| compound | symmetry | method | remark | highest zone-center phonon [cm-1] |
|---|---|---|---|---|
| Mn-Pd compound Mn4Pd | I4/mmm | PET-OMat-S (machine-learned potential) | not the ground state; without LO-TO splitting | 245 |